DFT results

Calculations on C4H11NO2Se (Pmn21) with evGW@r²SCAN yield a calculated band-gap energy of 8.1 eV. Calculations on In2Ga2STe3 (P3m1) with vdW-DF-cx yield a calculated band-gap energy of 0.3 eV. Calculations on MnFeCu2Te4 (P-42m) with hybrid DFT (HSE06) yield a calculated band-gap energy of 0.0 eV. Calculations on Zn3InAlSe6 (R3) (under biaxial strain of -1.5% in the (0001) plane) with hybrid DFT (HSE06) yield a calculated band-gap energy of 2.4 eV. Calculations on Ru2P2SeS (P2_1) with DFT-PBEsol yield a calculated band-gap energy of 0.5 eV. With r²SCAN+rVV10, we obtain for Pb3Zn3SeTe5 (P3m1) (remark: doubtful: the gap is so narrow that the bands may be crossed or inverted) a calculated band-gap energy of 0.1 eV. Calculations on Ge3Si3N8 (R3) (+1.5% biaxial strain in the (0001) plane) with evGW0@r²SCAN yield a calculated band-gap energy of 4.7 eV. Calculations on Pb2HfSnO6 (P4/mmm) with DD-r²SCANH yield a calculated band-gap energy of 4.0 eV. Calculations on Rb2TeBr2Cl2I2 (C2/m) (uniaxial [010] strain of -4.5%, laterally clamped) with rVV10 yield a calculated band-gap energy of 1.8 eV. With vdW-DF-cx, we obtain for Ag7Cu (P4/mmm) (under biaxial strain of +1% in the (110) plane) a calculated band-gap energy of 0.0 eV. Calculations on HfV2WO10 (P4) with hybrid DFT (HSE06) yield a calculated band-gap energy of 2.4 eV. With DD-r²SCANH, we obtain for OF2 (P4_2/mnm) a calculated band-gap energy of 3.7 eV.